First-principles data

## single Mn adatom on Cu(100) with both in-plane lattice constants reduced by 1.5%
RPBE results
remark: not checked against measurements
lowest-barrier direction's hop activation energy: 0.390 eV